Calculated properties

the reaction cyclo[CH(CH2CH3)CH2CH2CH2CH2]* → cyclo[C(CH2CH3)CH2CH2CH2CH2]* + H* on Rh(111); RPBE//rev-vdW-DF2 (remark: the reactant is unbound in this method, so this means little); activation barrier from the adsorbed reactant: 1.29 eV
the gas-phase ligand exchange Cu(Me-amd) + AlCl3 → CuCl + Al(Me-amd)Cl2, Me-amd: N,N'-dimethylacetamidinate; transition-state theory with Eckart tunneling on ωB97M-V//ωB97X-D3(BJ) (remark: not checked against measurements; in ωB97M-V at 300 °C it's limited by collisions, so only an upper bound; overstated, as the saddle lies below the reactants; the pair may be trapped as a complex); log10 of the reaction probability per collision (100 °C, high-pressure limit): 0.0; log10 of the reaction probability per collision (200 °C, high-pressure limit): 0.0; log10 of the reaction probability per collision (300 °C, high-pressure limit): 0.0; log10 of the reaction probability per collision (400 °C, high-pressure limit): 0.0
F adsorption on bare β-Ga₂O₃(010), areal density of adsorbates: 0.73 nm⁻²; r2SCAN+rVV10 (remark: the gap nearly closes, so it's sensitive to the cell and method; the surface is metastable, as it has a lower form); nonlocal dispersion term of the adsorption energy: -0.05 eV; zero-point energy change on adsorption: 0.06 eV; highest harmonic wavenumber of the adsorbate: 432 cm-1
InGaZnO₄ in a low-density amorphous state at 5.24 g/cm³, O atom (bonded to 1 Ga and 2 Zn; 3.57 Å from the defect) at interstitial H (charge -1; as a hydroxyl; nearest metals Ga at 2.4 Å, Zn at 2.5 Å, Ga at 2.6 Å, Zn at 2.6 Å and Zn at 3.0 Å); r²SCAN (remark: not checked against measurements; a learned potential made the glass; metals trap two of the electrons, and in HSE06 such forms are almost never as stable as charge +1; includes a lasting rearrangement of the glass; without the cell's charged background, about 0.2 eV higher per unit of positive charge; with the core hole its sign may differ); initial-state O 1s binding-energy shift (relative to its element's mean in the defect-free film): 0.05 eV; initial-state O 1s binding-energy shift (relative to the same atom without the defect): 0.13 eV
amorphous 10:1:1 indium-gallium-zinc oxide, O atom (bonded to 3 In; 3.08 Å from the defect) at an O vacancy holding two H (charge +2; as one H on metal and a hydroxyl; the missing O was bonded to 3 In and 1 Zn; nearest metals In at 1.9 Å, In at 2.3 Å, Zn at 2.6 Å, In at 2.8 Å and In at 3.4 Å); LAK on r2SCAN geometries (remark: such values missed their lab check; a learned potential made the glass); quadrupole coupling C_Q of ¹⁷O: 4.17 MHz
bare Ir(111), O atom (bonded to 3 Ir of the surface; accepting an H bond from O) of reacted H2O2 (split into H2O (on Ir) and O (on Ir)), coverage 0.98 per nm²; r2SCAN on r2SCAN+rVV10 geometries (remark: other products may be lower); Bader charge of O (ground state): -0.82 e; Bader charge of O (with the core hole, counting its charge): -0.65 e; adsorbate's gain of Bader electrons with the core hole (which overstates the charge transfer): 0.83
CF2 adsorbed on hydroxylated wurtzite ZnO(0001), with 5.6 bridging OH per nm², coverage 0.92 per nm², reacted: split into CF (on O and Zn) and F (on Zn), 1 C-F bond opened; r2SCAN+rVV10 (remark: not checked against measurements; the slab has an unscreened polarization field; other products may be lower); reactive adsorption energy from the gas (negative if exothermic): -3.87 eV
reactant-complex minimum on the gas-phase potential energy surface for Si(CH₃)₃(OCH₃) + Si(OH)(CH₃)(OSiH₃)₂ → Si(CH₃)(OSiH₃)₂(OSi(CH₃)₃) + CH₃OH, singlet; second reactant: a molecular model of a silanol beside a methyl; surface modeled: a low-k organosilicate; r2SCAN-D4//ωB97X-D3(BJ) (remark: not checked against measurements); enthalpy at 298 K relative to the separated reactants: -39.4 kJ/mol
gas-phase fragmentation of the HfH₃Cl⁻ anion to H⁻ and neutral HfH₂Cl; ωB97M-V//ωB97X-D3(BJ) (remark: not checked against measurements); dissociation energy at 0 K: 3.30 eV
polar orthorhombic (Pca21) Hf0.5Zr0.5O2 with Te on 12.5% of the cation sites, stress-free, one quasi-random Hf14Zr14Te4O64 cell; LDA; mean static permittivity (at fixed strain): 26.4; static permittivity along the long axis a (at fixed strain): 26.3; static permittivity along b (at fixed strain): 28.5; static permittivity along the polar axis c (at fixed strain): 24.5
polar o-phase (Pca21) ZrO₂ (110) film with 8 layers of metal ions and vacuum on both sides, polar axis: c, adsorbed NH₃: 3 per face, cell area: 37 Å²; one-shot HSE06 on r2SCAN+rVV10 orbitals and geometries (remark: this method missed its lab check; some molecules are loosely bound and turn easily; sensitive to the arrangement of H; the k-mesh can miss a band edge); ionisation energy (from the bulk band edge, mean of both faces): 6.18 eV
amorphous In-Ga-Zn oxide (In:Ga:Zn = 3:1:1), H atom (neighbours Ga at 1.67 Å (which has 4 O), In at 1.79 Å (5 O); nearest O at 2.35 and 2.44 Å) at interstitial H (charge -1; as H on metal; nearest metals Ga at 1.7 Å, In at 1.8 Å, Zn at 2.7 Å, In at 3.2 Å and In at 3.3 Å); r²SCAN (remark: such values missed their lab check, which had only other elements; a learned potential made the glass; usually not the lowest form at this charge); quadrupole coupling C_Q of ²H: 0.103 MHz; field-gradient asymmetry η: 0.04
gas-phase ligand-exchange reaction HfCl₄ + AlH(CH₃)₂ → HfHCl₃ + Al(CH₃)₂Cl; CCSD(T)//ωB97X-D3(BJ) (remark: not checked against measurements); reaction enthalpy at 298 K: 27.4 kJ/mol
α-cristobalite SiO₂(101) surface with 4.9 single silanol groups per nm², surface O atom (bonded to H and Si, and to Hf of the adsorbate; level with the adsorbate-free surface's top heavy atom) beside the adsorbed product of the step O-Hf(NEtMe)3* + H2Se → O-Hf(NEtMe)2(SeH)* + HNEtMe (earlier: Hf(NEtMe)4 binds at O-H and loses NEtMe as HNEtMe), adsorbed at an areal density of 0.61/nm²; PBEsol ΔSCF on r2SCAN+rVV10 geometries (remark: its lab check passed, but had no case like this; the product may have lower forms); core-level O 1s binding energy (from the vacuum level of the adsorbate-free surface, calibrated to one measured line): 538.80 eV; core-level O 1s binding-energy shift (relative to the substrate's own line): 0.86 eV
step MoO₂Cl₂* + H* → MoO₂Cl* + HCl* on Mo₅Si₃(110) with Si termination; rev-vdW-DF2; Mo-Cl distance in the transition state (breaking bond): 3.52 Å; Cl-H distance in the transition state (forming bond): 1.30 Å; magnitude of the transition state's imaginary frequency (rigid slab): 30 cm-1; net Bader charge on the adsorbate in the transition state: -2.31 e; zero-point correction to the forward barrier: -0.05 eV
substitutional N at the O site in amorphous In₂O₃, O site originally coordinated by three In atoms at 2.09, 2.10 and 2.17 Å; HSE06 (remark: a learned potential made the glass; not checked against measurements, and a related check on crystals missed; the RPA puts such levels lower in energy; one site in one model); transition level below conduction band (+1/-1): 0.35 eV
bulk YF₃ crystal (space group Pnma), etch reaction YF3(s) + 2 pyridine(g) → YF3(py)2(g) (py = pyridine); HSE06-D3(BJ)//r2SCAN+rVV10 (remark: only r2SCAN+rVV10 has a lab check's verdict); overall reaction energy per atom removed: 1.98 eV
clean AlN(101̄0), C atom (in C3H9Si; bonded to 3 H and Si, and to Al of the surface) of reacted SiMe4 (split into C3H9Si (on Al and N) and CH3 (on Al)), adsorbed at an areal density of 1.08/nm²; r2SCAN ΔSCF on r2SCAN+rVV10 geometries (remark: not checked against measurements; other products may be lower); core-level C 1s binding-energy shift (relative to C bonded to 3 H and Si in gaseous SiMe4): 0.09 eV; initial-state part of the C 1s shift (relative to C bonded to 3 H and Si in gaseous SiMe4): 1.63 eV; final-state (screening) part of the C 1s shift (relative to C bonded to 3 H and Si in gaseous SiMe4): -1.54 eV
AlH2(EtCp) adsorbed on Al/Ir-terminated IrAl(110); RPBE//rev-vdW-DF2 (remark: the same calculation in rev-vdW-DF2 missed its lab check on binding energies; a bond is so stretched that an adsorbate may be little more than its pieces; a pose with a barely broken bond is lower; some starts fell apart, so it may be short-lived); harmonic free energy of adsorption at 10 Pa (200 °C): -0.48 eV; harmonic free energy of adsorption at 10 Pa (300 °C): -0.20 eV; harmonic free energy of adsorption at 10 Pa (400 °C): 0.08 eV
gas-phase dissociation AsCl2(OtBu)⁻ → AsCl2⁻ + OtBu; ωB97M-V//ωB97X-D3(BJ) (remark: not checked against measurements; a ground state's spin is unsure); dissociation energy at 0 K: 2.81 eV
gaseous NbH4, name: niobium tetrahydride; binary-encounter-Bethe (BEB) theory on Hartree-Fock orbitals with an ωB97M-V threshold (remark: not checked against measurements; Hartree-Fock's electronic state may differ from DFT's); peak total electron-impact ionization cross section: 6.97 Å²; electron energy at the peak of the ionization cross section: 63 eV
hydroxylated α-Al2O3(0001), with 15.3 bridging OH per nm², O atom (in C6H17HfN2O; bonded to H and Hf; accepting an H bond from O) of the adsorbed product of the step O-Hf(NEtMe)3* + H2O → O-Hf(NEtMe)2(OH)* + HNEtMe (earlier: Hf(NEtMe)4 binds at O-H and loses NEtMe as HNEtMe), coverage 0.73 per nm²; HSE06 ΔSCF on r2SCAN+rVV10 geometries (remark: its lab check passed, but had no case like this; the product may have lower forms); core-level O 1s binding energy (from the vacuum level of the adsorbate-free surface, calibrated to one measured line): 535.07 eV; core-level O 1s binding-energy shift (relative to the substrate's own line): 0.92 eV
Li₂Ca (space group No. 227), relaxed using the r2SCAN functional; LAK + Boltzmann transport with a constant mean free path (remark: the same calculation in r2SCAN missed its lab check); apparent carrier density from the size of the mean Hall coefficient at 295 K: 4.54 ×10²² cm⁻³; Hall mobility at 295 K per nm of mean free path: 1.23 cm²/(V s)
gas-phase dissociative electron attachment e⁻ + AsH(OMe) → AsH⁻ + OCH3; ωB97M-V//ωB97X-D3(BJ) (remark: not checked against measurements); thermochemical threshold energy at 0 K: 1.71 eV
Ir_Ta in a-Ta₄N, sample mean, one value per site; r²SCAN (remark: a learned potential made the glass); Bader charge of Ir: -1.45 e; Bader volume of Ir: 21.6 Å³; magnetic moment of Ir: 0.0 μB; distance from Ir to its nearest atom: 2.31 Å
Si(100)-(2×1):H with one H per dimer atom, reaction Ge2H6 → GeH2(GeH3)* + H* (opening one of the surface's Si-Si bonds), 1.18 nm² surface unit cell, gas-phase pressure of 10 Pa; transition-state theory on optB88-vdW//r2SCAN+rVV10 (remark: r2SCAN+rVV10 missed its lab check on sticking probabilities); Arrhenius activation energy of the reaction from the adsorbed state (250 °C): 2.08 eV; log10 of the rate constant of the reaction from the adsorbed state in s⁻¹ (250 °C): -7.2; log10 of the reverse rate constant in s⁻¹ (250 °C): -9.0; log10 of the reaction probability per collision (250 °C): -19.7
the aqueous cleavage of the Si-Cl bond of Si(SiH3)3-Cl (a cluster model of silicon after a halogen's etch) by water (helped by NH4⁺), 3 further explicit waters, etchant at 1 mol/L, direct path with no adduct; LC-ωPBE-D3(BJ)/SMD//B3LYP-D4 (remark: this method missed its lab check; the change with temperature is unreliable); log10 of the Eyring rate per bond in s⁻¹ (80 °C, 1 mol/L of etchant): 4.3
amorphous 2:1:1 indium-gallium-zinc oxide, H atom (neighbours In at 1.81 Å (which has 4 O), In at 1.94 Å (5 O); nearest O at 2.56 and 2.64 Å) at an O vacancy holding two H (charge +2; as one H on metal and a hydroxyl; the missing O was bonded to 3 In; nearest metals In at 1.9 Å, In at 2.1 Å, In at 2.3 Å, In at 3.1 Å and Ga at 3.3 Å); HSE06 on r2SCAN geometries (remark: such values missed their lab check, which had only other elements; a learned potential made the glass); quadrupole coupling C_Q of ²H: 0.063 MHz; field-gradient asymmetry η: 0.24
clean MgO(100), surface O atom (bonded to 5 Mg, and to C of the adsorbate; 0.3 Å above the adsorbate-free surface's top heavy atom) beside intact adsorbed HCOOH, adsorbed at an areal density of 0.71/nm²; r2SCAN+rVV10 (remark: at best metastable, as a reacted form is lower); shortest bond length O-Mg: 2.12 Å; longest bond length O-Mg: 2.46 Å; bond length O-C (to the adsorbate): 1.49 Å
surface reaction SiH₃OC(CH₃)(CHC(CH₃)(O))(ads) → acac(ads) + SiH₃(ads) on NiSi₂(111) with Si termination, acac: acetylacetonate; r2SCAN+rVV10//rev-vdW-DF2 (remark: the same calculation in rev-vdW-DF2 missed its lab check; a lower, chelated state may have been missed); activation barrier from the adsorbed reactant: 1.00 eV
Rh(CH₂CHCH₂)₂* + H* → Rh(CH₂CHCH₂)* + CH₃CHCH₂* on Si-terminated RhSi(011) (MnP-type, b < a < c); harmonic transition-state theory on RPBE//rev-vdW-DF2 (remark: the saddle is only one stage's, and another may be higher; DFT didn't follow the whole path); log10 of the forward rate constant in s⁻¹ (200 °C, per site at unit coverages): 7.0; log10 of the forward rate constant in s⁻¹ (300 °C, per site at unit coverages): 8.3; log10 of the forward rate constant in s⁻¹ (400 °C, per site at unit coverages): 9.2; log10 of the backward rate constant in s⁻¹ (300 °C, per site at unit coverages): 0.7
fragmentation of surface-bound Mo(NH)F₅ into surface-bound MoF₅ and NH on the (001) face of beta-Mo₂N terminated by molybdenum and nitrogen; RPBE//rev-vdW-DF2 (remark: this method puts whole depositions too far uphill); reaction energy (each species adsorbed separately): -1.68 eV